Compound & Space group & Case & Theory & Remark & Result \\
\hline
Y3CuZn2 & P-3m1 & - & DFT (r2SCAN) & - & out-of-plane (c-axis) ρλ product 19.02 10⁻¹⁶ Ω m² \\
MgSc2Ir & P4/mmm & - & DFT (PBEsol) & - & out-of-plane (c-axis) ρλ product 12.20 10⁻¹⁶ Ω m² \\
C15 ZrCo2 & Fd-3m & uniaxial [001] strain of +1.6% & DFT (PBEsol) & - & out-of-plane (c-axis) ρλ product 8.122 10⁻¹⁶ Ω m²; E_strain 2.292 meV atom⁻¹; uniaxial stress (+ tensile, − compressive) 3.421 GPa \\
Mg2Ni3As & R-3m & - & DFT (r2SCAN) & - & out-of-plane (c-axis) ρλ product 6.123 10⁻¹⁶ Ω m² \\
SrPt2ZnCd & I-4m2 & lattice fixed to that of SrPt2ZnIn & DFT (r2SCAN) & - & out-of-plane (c-axis) ρλ product 12.16 10⁻¹⁶ Ω m² \\
PtGa & P63/mmc & - & DFT (PBEsol) & - & out-of-plane (c-axis) ρλ product 26.77 10⁻¹⁶ Ω m² \\
BaPdInAl & R3m & - & DFT (PBEsol) & doubtful & out-of-plane (c-axis) ρλ product 25.34 10⁻¹⁶ Ω m² \\
PdAu3 & I4/mmm & - & DFT (r2SCAN) & - & out-of-plane (c-axis) ρλ product 10.57 10⁻¹⁶ Ω m²; E − E(Pmm2) -37.04 meV atom⁻¹ \\
CaTaIr2Al & I-4m2 & - & r2SCAN+D3(BJ) & - & out-of-plane (c-axis) ρλ product 12.62 10⁻¹⁶ Ω m² \\
Au5Cu & P-62m & on the lattice of Au5Ag & DFT (PBEsol) & - & out-of-plane (c-axis) ρλ product 9.342 10⁻¹⁶ Ω m² \\
Ta3Mo2 & R-3m & - & DFT (PBEsol) & - & out-of-plane (c-axis) ρλ product 10.60 10⁻¹⁶ Ω m²; Poisson's ratio νH in the Hill approximation 0.335; polycrystalline longitudinal sound velocity 4.910 km/s; polycrystalline shear wave velocity 2.449 km/s; elastic Debye temperature θD 320.7 K \\
IrCuMg4 & P4/mmm & - & DFT (PBEsol) & - & out-of-plane (c-axis) ρλ product 13.71 10⁻¹⁶ Ω m² \\
Cu3Zn2Sb & P-3m1 & - & DFT (r2SCAN) & - & out-of-plane (c-axis) ρλ product 6.381 10⁻¹⁶ Ω m² \\
LaCuP & I41md & lattice fixed to that of LaRhP & DFT (r2SCAN) & - & out-of-plane (c-axis) ρλ product 25.07 10⁻¹⁶ Ω m² \\
LaYSeTe & R3m & - & DFT (PBEsol) & doubtful & out-of-plane (c-axis) ρλ product 54.95 10⁻¹⁶ Ω m² \\
Y3Cu2Al & P4/mmm & - & DFT (r2SCAN) & - & out-of-plane (c-axis) ρλ product 22.88 10⁻¹⁶ Ω m² \\
BaSr2AlO & P4/mmm & lattice fixed to that of BaSr2InO & DFT (r2SCAN) & - & out-of-plane (c-axis) ρλ product 29.84 10⁻¹⁶ Ω m² \\
Au5In & P-62m & - & DFT (r2SCAN) & - & out-of-plane (c-axis) ρλ product 8.668 10⁻¹⁶ Ω m² \\
Cu2In & R3m & lattice fixed to that of Ag2In & DFT (r2SCAN) & - & out-of-plane (c-axis) ρλ product 10.31 10⁻¹⁶ Ω m² \\
HfPdCoSi2 & I-4m2 & - & DFT (r2SCAN) & - & out-of-plane (c-axis) ρλ product 7.443 10⁻¹⁶ Ω m² \\
HfCuAl & P4/nmm & - & DFT (r2SCAN) & - & out-of-plane (c-axis) ρλ product 26.07 10⁻¹⁶ Ω m² \\
BaAlAu2Ga & I-4m2 & on the lattice of BaMgAu2Ga & DFT (r2SCAN) & - & out-of-plane (c-axis) ρλ product 32.58 10⁻¹⁶ Ω m² \\
TaHfMoRh & P4mm & - & DFT (r2SCAN) & - & out-of-plane (c-axis) ρλ product 41.74 10⁻¹⁶ Ω m² \\
rutile-type IrO2 & - & - & DFT (r2SCAN) & - & out-of-plane (c-axis) ρλ product 16.05 10⁻¹⁶ Ω m² \\
YPt2Ga3 & P6/mmm & - & DFT (r2SCAN) & - & out-of-plane (c-axis) ρλ product 13.87 10⁻¹⁶ Ω m² \\
SrYAu2Ga2 & P-3m1 & - & DFT (r2SCAN) & - & out-of-plane (c-axis) ρλ product 21.19 10⁻¹⁶ Ω m² \\
MgPt2 & P-62m & - & DFT (PBEsol) & - & out-of-plane (c-axis) ρλ product 13.86 10⁻¹⁶ Ω m² \\
LuNi2B2C & I4/mmm & uniaxial [001] strain of +1.5% & DFT (PBEsol) & - & out-of-plane (c-axis) ρλ product 9.400 10⁻¹⁶ Ω m²; E_strain 1.849 meV atom⁻¹; uniaxial stress (+ tensile, − compressive) 4.026 GPa \\
LaNiZn4 & P-6m2 & - & DFT (r2SCAN) & - & out-of-plane (c-axis) ρλ product 10.76 10⁻¹⁶ Ω m² \\
Sr4PtAu & P4/mmm & - & DFT (r2SCAN) & doubtful & out-of-plane (c-axis) ρλ product 24.54 10⁻¹⁶ Ω m² \\
TaAu & P4/mmm & (3,3) superlattice & DFT (r2SCAN) & - & out-of-plane (c-axis) ρλ product 23.39 10⁻¹⁶ Ω m² \\
Ta2NbWC2 & P3m1 & - & DFT (r2SCAN) & - & out-of-plane (c-axis) ρλ product 13.64 10⁻¹⁶ Ω m² \\